Calculated properties

formula, symmetry, system, method, remark, result
H6O2ICl, R3m, "-3% biaxial strain in the (0001) plane, other dimensions held", optB88-vdW, doubtful: it relaxed to a cell whose proportions differ from the given one's by over 8%, lowest zone-center optical phonon frequency (negative if imaginary) 103.0 1/cm
InS, "I4/mmm, #139", -, DFT-PBEsol, -, lowest zone-center optical phonon frequency (negative if imaginary) 64.07 1/cm
CaScPt2Ga2, "P-3m1, #164", -, DFT-PBEsol, -, lowest zone-center optical phonon frequency (negative if imaginary) 66.38 1/cm; 300 K lattice-scattering resistivity in the basal plane 21.14 μΩ·cm; phonon-limited electrical resistivity ρc at 300 K 39.35 μΩ·cm; electron-phonon coupling strength λ 0.530; electron mean free path λ (300 K) 4.887 nm
montroydite (HgO), Pnma, +1.12% shear strain between [100] and [001], rVV10, -, lowest zone-center optical phonon frequency (negative if imaginary) 36.19 1/cm